Cd3B2Ge3C2 (P-6m2), P = 4.5 GPa by SevenNet-l3i5 (machine-learned potential) -> volume per atom 15 A^3/atom
Pt6Ge2Si (P-6) by PBEsol -> volume per atom 15 A^3/atom
gamma-Ca2SiO4, +2% isotropic strain within the (100) plane by PBEsol -> strain energy 5.434 meV/atom, mean in-plane stress (negative in compression) 3.312 GPa
NbAs (I4_1md), +1.5% isotropic strain within the (100) plane by PBEsol -> lattice parameter c 11.77 Å, ρ 8.006 g/cm3, avg. NN distance r_NN 2.615 Å, minimum distance from Nb to its nearest neighbors 2.611 Å, distance from Nb to its farthest first-shell neighbor 2.624 Å, strain perpendicular to the (100) plane -1.386 %; vs experiment: unstrained NbAs (NbAs type, I41md): a = 3.452, c = 11.68 Å; unstrained NbAs (tetragonal, I41md): density 7.93 g/cm³
r-BN (R3m) by LDA -> elastic modulus C33 30.14 GPa, elastic modulus C44 6.49 GPa, VRH Poisson's ratio 0.220; vs experiment: BN (cubic, F-43m): Poisson's ratio 0.15
TiZrHf2O8 (Pm) by HSE06 -> calculated direct band gap 4.710 eV
PbNbSi2Ge4 (Pm) by SevenNet-l3i5 (machine-learned potential) -> wavenumber of the lowest-lying optical phonon at the Brillouin zone centre (negative if imaginary) 37.12 cm⁻¹
Co2Ti2GeSi (P-6), under uniaxial strain of +1.5% in the [0001] direction by PBEsol -> DOS within ~0.4 eV of E_F 0.743 states/eV per atom, strain energy 1.590 meV/atom, axial stress under uniaxial loading (tensile positive) 2.994 GPa
Sc6BN7 (C2/m) by r²SCAN+rVV10 -> electron effective mass 0.29 m₀
Sn2ScNaO6 (C2/m) by MACE-MPA-0 (machine-learned potential) -> volume per atom 15 A^3/atom
AlSb (F-43m), +1% isotropic strain within the (111) plane by r²SCAN+SOC -> calculated direct band gap 1.618 eV; vs experiment: unstrained AlSb (zincblende, F-43m): smallest direct gap 2.39 eV (at zone centre, extrapolated to 0 K)
MoWO6 (P4mm) by SevenNet-0 (machine-learned potential) -> volume per atom 15 A^3/atom
Zn4Mn (Im-3m), under uniaxial strain of +2% in the [001] direction by PW91 (remark: not the ground state; doubtful) -> DOS within ~0.4 eV of E_F 0.750 states/eV per atom
TiZrBa2O6 (P4/mmm), using the Sr2ZrTiO6 cell parameters by PBE (remark: without LO-TO splitting) -> highest optical phonon frequency at Γ 779 cm⁻¹
MnTiSr2O6 (P4/mmm), +2% strain along [100], no Poisson relaxation by LAK (remark: not the ground state) -> net magnetic moment μ 0.3 μB per atom
Li4Cr3FeO8 (C2) by PBE+U -> volume per atom 9 A^3/atom